Computed values

We ran r2SCAN+rVV10 on the reaction SiHCl3(g) → SiCl3* + H* (dissociative adsorption) at the two atoms of one dimer (bare Si and bare Si) on otherwise chlorine-covered, 2×1-reconstructed (001) surface of silicon (2.36 nm² cell) (remark: this method missed its lab check on barriers) and found that its activation energy from the adsorbed state is 0.69 eV, its E_TS relative to the separated reactants is 0.08 eV, its energy barrier in the reverse direction is 2.31 eV and its overall ΔE‡ (greatest rise from any state to any that follows it) is 0.69 eV. We ran r2SCAN+rVV10 on the reaction O-H* + Hf(OiPr)4 → O-Hf(OiPr)3* + iPrOH (Hf(OiPr)4 = tetraisopropoxohafnium) at a full inhibitor layer of (dimethylamino)trimethylsilane (bound by SiMe3(NMe2) + H* → SiC3H9* + C2H7N; 2.8 per nm²), less one molecule per cell, on amorphous SiO₂ surface bearing 4.1 OH groups per nm² (1.45 nm² cell) (remark: not checked against measurements; crowded by its periodic images; from a constrained structure, not a true saddle; one patch of a glass that a learned potential made; the slab has a lower form) and found that its activation barrier from the adsorbed state is 0.15 eV.